[DFT (r2SCAN)] monoclinic zirconia (P2_1/c), interstitial H (H_i), in the q = +1 charge state: Bader charge of Zr (mean over 2 atoms 3.0 Å from the defect's centre) = 2.66 e, Bader charge of O (one atom 3.2 Å from the defect's centre) = -1.30 e, Bader charge of O (one atom 3.8 Å from the defect's centre) = -1.35 e, Bader charge of O (one atom 4.2 Å from the defect's centre) = -1.35 e, Bader charge of O (one atom 4.6 Å from the defect's centre) = -1.35 e